GGA-PBEsol gives Hf6Ge2N (P-31m) a volume of 19.1 Å³ per atom.